{"formula": "fluorinated monoclinic HfO2(-111) with a surface F density of 18.3 × 10¹⁴ cm⁻²", "case": "surface F atom (bonded to Hf; 0.5 Å below the adsorbate-free surface's top heavy atom) beside intact adsorbed MoF6, at a coverage of 0.76/nm²", "xc": "PBEsol ΔSCF on r2SCAN+rVV10 geometries", "remark": "its lab check passed, but had no case like this; the surface is metastable, as it has a lower form; a bond of the surface opens", "BE(F 1s) relative to E_vac of the surface prior to adsorption (single-line experimental calibration) [eV]": 691.09}